Calculated properties

TlFeI3 (space group Pnma) | r2SCAN+U | formation energy -0.6 eV atom⁻¹
SrEuRu4P4 (space group P4/mmm) | r²SCAN | rigidity modulus 57 GPa | Young's modulus 143 GPa
Ca3Ni2Ge7 (space group Cmmm) | r²SCAN | magnetic moment per atom 0.0 μB per atom
MnF3 (space group R-3) | r2SCAN+U | formation energy -2.8 eV atom⁻¹ [measured: MnF3 (C2/c): formation enthalpy = -1071 kJ/mol (298.15 K)]
Mg7Al2O10 (space group C2/m) | r2SCANh | formation energy -3.0 eV atom⁻¹
CsMnCrF6 (space group Imma) | r2SCAN+U | magnetic moment per atom 0.0 μB per atom
Na2Be5As4 (space group Cm) | GGA-PBE | calculated minimum vertical gap between the valence and conduction bands 1.00 eV
PdPtCuGa (space group I-4m2) | r²SCAN | rigidity modulus 65 GPa | Young's modulus 176 GPa
Pt2ZnP (space group P21), treated as non-magnetic | r²SCAN | bulk elastic modulus 158 GPa
perovskite KNiF3 | r2SCAN+U | rigidity modulus 46 GPa | Young's modulus 117 GPa [measured: shear modulus = 45.6 GPa (perovskite, 298 K, Hill average of measured single-crystal constants, ultrasonic pulse)]
Cs2CdGeBr6 (space group P4mm) | r²SCAN | cell volume per atom 35 A^3/atom
SrCo2Ga9 (space group P6/mmm) | r²SCAN | magnetic moment per atom 0.0 μB per atom
TlOF (space group Fddd) | r²SCAN | formation energy -1.4 eV atom⁻¹
InBS3 (space group R-3c) | HSE | calculated minimum vertical gap between the valence and conduction bands 1.53 eV
SrCaCdSb2 (space group Cmc21) | r2SCAN+rVV10 | formation energy -1.0 eV atom⁻¹
SrWO4 (space group I41/amd) | HSE | formation energy -2.7 eV atom⁻¹ [measured: SrWO4 (I41/a): formation enthalpy = -1621.3 kJ/mol (298 K)]